DFT results

Q: What does GAM give for CSe2 (Pbcn) (at 3 GPa) (remark: doubtful: it includes the strain energy of another functional's geometry)?
A: The ΔH relative to P42/mnm is -12.84 meV/atom.